r²SCAN predicts that interstitial Si (Si_i) in m-HfO2 has a Bader charge of the Si atom (defect charge -2) of -0.26 e.